Crystal	Space group	System	Theory	Atomic volume [Å³/atom]
WSe3O12	No. 5	+1% [001] uniaxial strain	r2SCAN	9.8
Mg2ZrGeO6	No. 146	-	TPSS	10.7
MgCePd2P2	No. 164	-	r²SCAN+rVV10	17.2
Pd5Al	No. 123	-	PET-OMat-S (machine-learned potential)	15.0